Simulation summary

r2SCAN+rVV10 predicts that Pt (100)/SrTiO3 (100) has a shortest distance across of 2.14 Å and an interface dipole of 1.41 eV. r2SCAN+rVV10 with HSE06 band edges gives a NbAs (101)/ε-GaSe (0001) stack (remark: this method failed a lab check: a barrier's change between two metals on one substrate) an electron barrier of 0.448 eV and a hole barrier of 1.33 eV. HSE06+SOC gives Al0.75Ga0.25As0.375Sb0.625/Al0.75Ga0.25As0.1875Sb0.8125 on InP(001) an electron barrier from the first layer into the second of -0.0640 eV, a hole barrier from the first layer into the second of -0.162 eV, a calculated first layer's gap of 1.41 eV and a calculated second layer's gap of 1.18 eV. r2SCAN+rVV10 with HSE06 band edges gives SrS (100) deposited on CaSe (100) a valence offset (film less substrate) of -0.745 eV and a conduction offset (film less substrate) of -0.175 eV. r2SCAN with HSE06 band edges predicts that TiSi2/InAlP2 (110) (remark: this method failed a lab check: a barrier's change between two contacts on one III–V crystal; this method failed a lab check: a barrier's change between two nitrides or other such compounds on Si or Ge) has an electron barrier of 0.961 eV and a hole barrier of 1.27 eV. r2SCAN+rVV10 predicts that NaI (110)/Li2AgSb (110), lattice match 3 has a work of separation of 0.691 J/m², a shortest distance across of 2.90 Å and an interface dipole of -1.27 eV. r2SCAN+rVV10 with HSE06 band edges predicts that a Cu (111)/Li3TaO4 (001) stack (remark: this method failed a lab check: a barrier's change between two metals on one substrate) has an electron barrier of 2.30 eV and a hole barrier of 3.86 eV. r2SCAN+rVV10 predicts that In (101)/ZnGa2O4 (111) has a shortest distance across of 2.23 Å and an interface dipole of 1.18 eV.